formula & space group & system & theory & calculated band gap of the junction material with spin-orbit coupling [eV] \\
\hline
AlSiP & R3m & plane: (0 1 2), donors: 5, acceptors: 5, bias: 0.3 & HSE06 with spin-orbit coupling, on the junction's k-mesh & 1.73 \\